Simulation summary

Within r2SCAN, for one domain at 0 K, BeGeN2 in Pna2_1 is found to have an absolute value of the piezoelectric charge constant d_33 along the c axis of 0.7 pC/N.